Bi<sub>2</sub>O<sub>2</sub>(SO<sub>4</sub>) in C2/c by r²SCAN => electron density of states mass 0.64 m_e, effective density of conduction states at 300 K 1.3e+19 per cm³, distance to the next conduction band 0.75 eV, hole mass 1.8 m_e, hole density of states mass 3.0 m_e, effective density of valence states at 300 K 1.3e+20 per cm³
K<sub>4</sub>AcPu<sub>3</sub>O<sub>12</sub> in I4/mmm by r²SCAN => electron density of states mass 5.4 m_e, effective density of conduction states at 300 K 3.2e+20 per cm³, distance to the next conduction band of its spin 0.08 eV, distance to the conduction bottom of the other spin 0.15 eV, hole mass 3.9 m_e, hole density of states mass 5.0 m_e